First-principles data

## BeTe (F-43m), +1.2% biaxial strain in the (110) plane
SCAN results
V/N: 22.9 A^3/atom